According to GGA-PBEsol, Nb₄CuSi in P4/mcc has a magnetic moment of 0.0 μB/atom. According to r²SCANh, MgBe₁₅Te₈S₈ in C2 has a magnetic moment of 0.0 μB/atom.